Nb7Mn6 intermetallic (R-3m) by r²SCAN+rVV10 → magnetic moment 0.8 μB per atom
Hf2VSe6 (R-3) by rev-vdW-DF2 → magnetic moment 0.1 μB per atom
Fe3Pt2Ni5 intermetallic (P4/mmm), (110)-oriented surface, 3.7 Å film by DFT-PBEsol → magnetic moment 1.3 μB per atom
HoPdBi intermetallic (F-43m) by MGGAC → magnetic moment 1.2 μB per atom
Ruddlesden-Popper Fe2Sr3O6 (I4/mmm), (101)-oriented surface, 7.5 Å film by r²SCAN+rVV10 (remark: not the ground state) → magnetic moment 0.9 μB per atom
Ti2Cu3Ga intermetallic (P2/m) by DFT-HSE06 → magnetic moment 0.5 μB per atom
KGeVCl6 (P312) by sX-LDA → magnetic moment 0.2 μB per atom
CoNiCu4 (Cm) by DFT (LDA) → magnetic moment 0.3 μB per atom
CoNi2 intermetallic (C2/c), (010)-oriented surface, 11.0 Å film by DFT-r2SCAN → magnetic moment 1.1 μB per atom
platinum nickel phosphide Pt6Ni5P (Immm), (001)-oriented surface, 11.5 Å film by BEEF-vdW → magnetic moment 0.4 μB per atom
Ni4SnSiO8 (F-43m) by r²SCAN0 → magnetic moment 0.6 μB per atom
manganese tantalum fluoride MnTa2F12 (P-1), two-dimensional structure, 2 layers by rVV10 → magnetic moment 0.3 μB per atom
Fe2Pt2Pd5 (C2/m), (010) surface, 7.6 Å film by HISS (remark: doubtful: the cells may be in different spin or electronic states, so their differences needn't come from the stated change) → magnetic moment 1.0 μB per atom
rubidium lithium ruthenium fluoride RbLiRuF6 (P312), (11-20)-oriented surface, 5.3 Å film by DFT-r2SCAN (remark: doubtful: the run may have ended in a false, metastable or unconverged electronic or spin state) → magnetic moment 0.2 μB per atom
calcium iron nickel silicide CaFeNiSi2 (I-4m2), (100)-oriented surface, 5.8 Å film by DFT-r2SCAN → magnetic moment 0.5 μB per atom
titanium aluminum oxide TiAl7O12 (P1) by DFT-PBEsol → magnetic moment 0.1 μB per atom